DFT results

Q: What does r2SCAN+rVV10 give for B2 CoFe (Pm3̄m)?
A: The net magnetic moment μ is 2.41 μB per atom.
Experimentally, CoFe (Pm-3m) has a saturation moment per atom of 2.42 μB (ordered alloy).

Task: estimate the GGA-PBE result for Ti₅Cr₂Cu₂₁ (P3̄m1).
Answer: net magnetic moment μ 0.29 μB per atom

Q: What does LDA give for Fe2PtPd (Cmmm) (on the lattice of Fe2PtNi)?
A: The net magnetic moment μ is 1.53 μB per atom.

Task: estimate the LDA result for MnFeGe₂ (P2₁) (under uniaxial strain of +1.6% in the [100] direction).
Answer: net magnetic moment μ 0.75 μB per atom

Q: What does GGA-PBE give for YFeGa (Pnma)?
A: The net magnetic moment μ is 0.00 μB per atom.

Q: What does WC give for AgFeO2 (R-3m)?
A: The net magnetic moment μ is 0.26 μB per atom.

Task: estimate the GGA-PBE result for a sheet of NiSe.
Answer: net magnetic moment μ 0.40 μB per atom

Task: estimate the optB88-vdW result for NiPS₄ (C2/m).
Answer: net magnetic moment μ 0.07 μB per atom